DFT results

With r²SCAN, we obtain for SrV₂O₆ (strontium metavanadate) [Pnma, no. 62] a total magnetic moment per atom of 0.00 μ_B/atom.
With r²SCAN, we obtain for FeNi₄ [I4/m, no. 87] a total magnetic moment per atom of 1.16 μ_B/atom. As measured, FeNi4 (fcc, Fm-3m) has a saturation moment per atom of 1 μB (0 K).